According to DFT (LDA), the (0001) facet of Al3Lu [P63/mmc] (9.2 Å film) has a work function φ of 4.17 eV.
At the PET-OMat-S (machine-learned potential) level, the (100) facet of Ca2CuO2Cl2 (calcium copper oxychloride) [I4/mmm] (3.8 Å film) shows a surface energy per unit area of 0.54 J m⁻².